monoclinic ordered In₀.₅Ga₀.₅N (#8) | rev-vdW-DF2 (remark: doubtful: it includes the strain energy of another functional's geometry) | E_f -0.25 eV/atom
orthorhombic Ba₃GeO (#74) | WC | E_f -1.55 eV/atom
BaCaBeN2 (Cmcm) | LAK | E_f -0.87 eV/atom
triclinic ZnZrPbO₅ (#2) | SevenNet-0 (machine-learned potential) | E_f -1.87 eV/atom
monoclinic Zn₂Ge₃O₈ (#12) | GGA-PBEsol | E_f -1.66 eV/atom
hexagonal Hf₂GaN (#194) | RPA@r²SCAN | E_f -1.13 eV/atom
Ga7As6N (I-4m2) | PET-MAD-S 1.6+D3(BJ) (machine-learned potential) | E_f -0.34 eV/atom
rhombohedral CsLiS (#166) | HSE | E_f -1.08 eV/atom
TaNbPt3 (Cmcm) | AM05 (remark: doubtful: it includes the strain energy of another functional's geometry) | E_f -0.62 eV/atom
Co3N (P-6m2) | PET-OMat-S (machine-learned potential) | E_f 0.13 eV/atom; vs measured: Co3N (P6322): formation enthalpy 2 kcal/mol (298 K)
orthorhombic RbO (#64) | MACE-MPA-0 (machine-learned potential) | E_f -1.12 eV/atom; vs measured: Rb2O2 (Immm): formation enthalpy -472 kJ/mol (298 K)
monoclinic PdGeSe₄ (#10) | vdW-DF-cx | E_f -0.24 eV/atom
tetragonal Ga₂AlAsSb₂ (#119) | r²SCAN | E_f 0.07 eV/atom
monoclinic Rb₅AgC₂O₆F₂ (#6) | LDA (remark: doubtful: it includes the strain energy of another functional's geometry) | E_f -2.02 eV/atom
monoclinic PdAg₄Sn (#12) | AM05 | E_f -0.10 eV/atom
Zn4Si (I-42m) | SOGGA (remark: doubtful: it includes the strain energy of another functional's geometry) | E_f 0.29 eV/atom
trigonal Cs₂LiRhF₆ (#164) | r²SCAN+D3(BJ) | E_f -2.68 eV/atom
PbGeP2 (I-42d) | LDA (remark: doubtful: it includes the strain energy of another functional's geometry) | E_f 0.14 eV/atom
tetragonal K₂ZnSiTe₄ (#121) | GGA-PBEsol | E_f -0.58 eV/atom
Sb6O8S (R-3) | optPBE-vdW | E_f -1.32 eV/atom
ZrTiAu8 (P4/m) | r²SCAN+rVV10 (remark: doubtful: it includes the strain energy of another functional's geometry) | E_f -0.39 eV/atom
tetragonal Y₆ZnGeN₈ (#111) | vdW-DF-C09 (remark: doubtful: it includes the strain energy of another functional's geometry) | E_f -1.37 eV/atom
Ge3Si5 (R3m) | r²SCAN | E_f 0.01 eV/atom
monoclinic Hf₂ZrSe₄S₂ (#8) | r²SCAN+D3(BJ) (remark: doubtful: it includes the strain energy of another functional's geometry) | E_f -1.59 eV/atom